DFT results

* Ba2 O6 Sb1 Ta1 (space group C2/m): BLYP (remark: doubtful) hole mass (harmonic mean over directions) 0.343 m_e
* AuS2Cl (space group C2221): rev-vdW-DF2 (remark: doubtful) hole mass (harmonic mean over directions) 0.769 m_e
* Ga4AlAs5 (space group I-4), +1.5% biaxial strain in the (001) plane, other dimensions held: DFT (LDA) hole mass (harmonic mean over directions) 0.087 m_e, energy relative to the unstrained cell 5.095 meV/atom, mean in-plane stress, positive in tension 2.382 GPa
* O8 Sn1 Ti3 (space group P2), ε_[100] = +0.75%, uniaxial: GFN1-xTB (tight binding) hole mass (harmonic mean over directions) 1.204 m_e, energy relative to the unstrained cell 0.329 meV/atom, uniaxial stress, positive in tension 1.523 GPa
* Mg8S5Se2Te (space group P3m1): WC hole mass (harmonic mean over directions) 0.453 m_e
* Sc3GaAl2N6 (space group Cm), +1.6% uniaxial strain along [001]: DFT (r2SCAN) hole mass (harmonic mean over directions) 0.646 m_e, energy relative to the unstrained cell 2.391 meV/atom, uniaxial stress, positive in tension 4.159 GPa
* Cd3GeS3Te (space group Amm2), -3% biaxial strain in the (001) plane: GLLB-SC hole mass (harmonic mean over directions) 0.618 m_e
* B2 Cd1 O4 (space group I4/m): DFT (LDA) hole mass (harmonic mean over directions) 1.408 m_e
* LuAgS2 (space group I41md), at 3 GPa: DFT (r2SCAN) hole mass (harmonic mean over directions) 0.503 m_e
* pyrochlore In2Si2O7, at 15 GPa: SCAN+rVV10 hole mass (harmonic mean over directions) 1.538 m_e
* Ca3SiN3 (space group R-3), on the lattice of Sr3SiN3: PBEsol+D3(BJ) hole mass (harmonic mean over directions) 0.716 m_e
* Au3 Cu1 O8 Rb4 (space group Cm), at 2 GPa: DFT (r2SCAN) (remark: doubtful) hole mass (harmonic mean over directions) 2.427 m_e